{"compound": "LaRh2", "space_group": "P63/mmc", "system": "(10-10) surface, 4.6 Å film", "method": "HSE06", "remark": "doubtful: it includes the strain energy of another functional's geometry", "surface energy [J/m²]": 1.43}
{"compound": "orthorhombic Ca3Pd2Au(010)", "space_group": "Cmmm, no. 65", "system": "film 22.2 angstroms in thickness", "method": "HSE06", "remark": "doubtful: it includes the strain energy of another functional's geometry", "surface energy [J/m²]": 0.71}